Simulation summary

We ran r2SCAN+U on MnFeOF4 (C2/c) and found that its formation energy from the elements is -2.48 eV/atom.
When WBS (P-3m1, #164) is calculated with r2SCAN+rVV10, the formation energy from the elements is -0.45 eV/atom.
When Ba2MnS3 (C2221, #20) is calculated with r²SCAN, the maximal altermagnetic spin-splitting energy is 0.15 eV, the mean altermagnetic band splitting is 0.036 eV and the energy of the lowest non-altermagnetic order relative to the lowest altermagnetic order is 1.1 meV per magnetic atom.
We ran r²SCAN on LaAuAs (Pnma) (no spin) and found that its mass density is 9.68 g/cm^3, its cohesive energy per atom is 4.44 eV/atom and its DOS at EF is 0.42 per eV per atom.
When beta-tetraphosphorus pentasulfide is calculated with HSE06, the computed energy band gap is 3.17 eV.
We ran r²SCAN on scheelite-type europium(II) molybdate and found that its cell volume per atom is 13.9 Å3/atom.
We ran r²SCAN on Na2RuTaO6 (P21/m) and found that its mass density is 6.26 g/cm^3, its decomposition energy (negative if stable) is 18 meV per atom and its cohesive energy per atom is 5.48 eV/atom.
We ran PBE on EuCo2Al9 (P6/mmm, #191) and found that its mass density is 4.08 g/cm^3, its decomposition energy (negative if stable) is -20 meV per atom, its cohesive energy per atom is 3.98 eV/atom and its DOS at EF is 0.20 per eV per atom.
We ran r²SCAN on Sr2(PO4)F (I-42d) and found that its cell volume per atom is 14.7 Å3/atom.
When manganese orthogermanate (Fddd, #70) is calculated with r2SCAN+U, the mass density is 4.88 g/cm^3 and the decomposition energy (negative if stable) is 18 meV per atom. Measurements on Mn2GeO4 (δ, Sr2PbO4 type, Pbam) find a density of 5.69 g/cm³ (powder, X-ray density).
We ran r2SCAN+U on MgFe2F7 (P1, #1) and found that its computed minimum direct energy gap is 1.21 eV.
When CoNbTe2 (Cmce, #64) is calculated with r²SCAN, the net magnetization is 0.00 μB/atom.
When Eu2Sn (P63/mmc, #194) is calculated with r2SCAN+rVV10, the cell volume per atom is 31.4 Å3/atom.
We ran r²SCAN on Li2PdAs2 (P21/c, #14) and found that its formation energy from the elements is -0.66 eV/atom.
We ran r²SCAN on Lu2MgGe2 (P4/mbm, #127) and found that its cell volume per atom is 20.9 Å3/atom.
We ran r²SCAN on Ti3InC2 (P63/mmc) and found that its mass density is 5.84 g/cm^3, its decomposition energy (negative if stable) is -16 meV per atom, its cohesive energy per atom is 6.17 eV/atom and its DOS at EF is 0.28 per eV per atom.